DFT results

trigonal Sr-Ca-Au-Bi compound SrCaAu$_2$Bi$_2$ (P3m1), 1 + 1 superlattice
functional: WC
density of states within about 0.4 eV of the Fermi level: 0.144 states/eV per atom

V2B3 (Cmcm)
functional: SOGGA
density of states within about 0.4 eV of the Fermi level: 0.383 states/eV per atom

Au2MnRhS4 (P2/c), 2 + 2 superlattice
functional: GGA-PBEsol
energy of formation: -0.37 eV/atom

rhombohedral niobium ruthenium germanide Nb$_2$Ru$_3$Ge$_2$ (R3m)
functional: r²SCAN
density: 9.479 g/cm³
mean distance to the nearest neighbour: 2.579 Å
lattice constant a: 4.292 Å
lattice constant c: 20.90 Å
mean distance from Nb to its 11 nearest neighbours: 2.805 Å